Calculated properties

| Formula | System | Functional | Remark | Saddle-point energy with respect to the gaseous reactant [eV] |
|---|---|---|---|---|
| the reaction N2H4* → 2 NH2* on Mo(110) precovered with 2.3 (EtCp) per nm² | 1.75 nm² cell | optB88-vdW//rev-vdW-DF2 | the same calculation in rev-vdW-DF2 missed its lab check on clean surfaces' barriers; any barrier to entering the layer is left out | -0.71 |